| compound | space group | case | method | remark | result |
|---|---|---|---|---|---|
| chalcopyrite MgGeAs2 | - | P = 0.5 GPa | PET-OMAD-S (machine-learned potential) | - | V/N 24.4 A^3/atom |
| Cu2NiSiSe4 | Pmn21, #31 | - | DFT-r2SCAN | doubtful: it includes the strain energy of another functional's geometry | enthalpy of formation -0.32 eV/atom |
| GaAlNBi | Pmn21, #31 | - | r2SCAN+D3(BJ) | - | D(E) averaged from about 0.2 eV below to about 0.2 eV above EF 0.281 states/eV per atom |
| Al4Si2SeS | Aem2 | - | PET-OMAD-S (machine-learned potential) | - | isotropic shear modulus μ (Hill approximation) 29.78 GPa; Young's modulus E in the Hill approximation 76.96 GPa; highest Gamma-point phonon wavenumber of the calculated cell 472.5 cm^-1; energy relative to the ordered I-4 structure 28.97 meV per atom; Poisson's ratio (Voigt–Reuss–Hill average) 0.292; aggregate compressional wave velocity VP 6.314 km/s |
| Ni3Ag | Pmm2, #25 | - | WC | - | D(E) averaged from about 0.2 eV below to about 0.2 eV above EF 1.531 states/eV per atom; avg. Fermi velocity vF 1.828 10⁵ m/s; spin polarisation of the electronic states near the Fermi level -76.91 %; largest atomic spin magnetic moment 0.575 Bohr magnetons |
| LuGa2 | P6/mmm, #191 | - | DFT-r2SCAN | - | enthalpy of formation -0.63 eV/atom |
| V2OH2F2 | C2/c, #15 | under +2.4% shear between [010] and [001] | DFT-HSE06 | - | largest atomic spin magnetic moment 1.570 Bohr magnetons; E_strain 1.412 meV per atom; stress in shear 1.706 GPa |
| PdHgF6 | R-3, #148 | - | DFT-r2SCAN | - | calculated band-gap energy 2.01 eV |